First-principles data

* BaGe<sub>7</sub>As<sub>3</sub>P<sub>9</sub> in No. 1: SCAN+rVV10 (remark: doubtful: it includes the strain energy of another functional's geometry) energy of mixing from BaGe7P12 and BaGe7As12 in the R-3 structure 7.890 meV/atom
* BaGe7As6P6 in P-1: DFT-HSE06 (remark: doubtful: it includes the strain energy of another functional's geometry) energy of mixing from BaGe7P12 and BaGe7As12 in the R-3 structure 14.32 meV/atom
* BaGe<sub>7</sub>As<sub>10</sub>P<sub>2</sub> in No. 2: DFT-HSE06 (remark: doubtful: it includes the strain energy of another functional's geometry) energy of mixing from BaGe7P12 and BaGe7As12 in the R-3 structure 5.879 meV/atom